Simulation summary

When a Pca2_1 Hf0.5Zr0.5O2 (101) slab in vacuum (8 cation layers) (c as the polar axis, Hf and Zr alternating plane by plane, 1 O removed from each face of the 37 Å² slab cell with 2 F added for each one) is calculated with r2SCAN+rVV10 (remark: not checked against measurements; it may have no barrier to the lower form; only metastable), the ECN of cation layer 7 from the P+ surface is 6.1 and the ECN of cation layer 8 from the P+ surface is 5.5.